First-principles data

Within r²SCAN with spin–orbit coupling, AlAuMg2Se4 (I-42m) is found to have a VB spin splitting of 34 meV, a spin-orbit-induced spin splitting in the conduction band of 0.00 meV and a conduction band spin splitting parameter αc of 0.09 eV Å. Within r2SCAN meta-GGA, In2PdCo (P4/mmm) is found to have a formation energy of -0.20 eV/atom. C12H20MgN2 (P-1) was studied in r²SCAN+rVV10, where its formation energy equals -0.13 eV/atom. Within r²SCAN+rVV10 shifted to the HSE06 gap, SiSb2 (Pbam) is found to have a refractive index at 589 nm for light polarized along a of 4.90, a refractive index for 589 nm light polarised parallel to the b-axis of 5.37 and an index of refraction for c-polarized light (589 nm) of 5.52. Ga5RhTi (P4/mmm) was studied in r2SCAN meta-GGA, where its formation energy equals -0.46 eV/atom. La12AlSi5 (Immm) was studied in r2SCAN meta-GGA, where its n(La 5d) per atom summed over filled states equals 2.2, its centroid of the occupied La 5d PDOS (EF = 0) equals -1.41 eV, its n(La 4f) per atom summed over filled states equals 0.1, its centroid of the occupied La 4f PDOS (EF = 0) equals -1.13 eV, its n(Al 3p) per atom summed over filled states equals 2.3 and its centroid of the occupied Al 3p PDOS (EF = 0) equals -0.96 eV. Cm6OsO12 (R-3) was studied in r2SCAN meta-GGA, where its magnitude of the Cm spin magnetic moment with spin-orbit coupling equals 6.00 μB and its magnitude of the Os spin magnetic moment with spin-orbit coupling equals 1.33 μB. Within r2SCAN meta-GGA, In3RhNi2Mg3 (P-62m) is found to have a Vzz at the Mg nucleus of -1.22 ×10²¹ V/m², an EFG asymmetry (Mg) of 0.36, a magnitude of CQ(Mg) of 5.87 MHz, a position of the highest-frequency peak in the magnesium NQR spectrum of 1.72 MHz, a Vzz at the Ni nucleus of 1.53 ×10²¹ V/m² and an EFG asymmetry (Ni) of 0.00.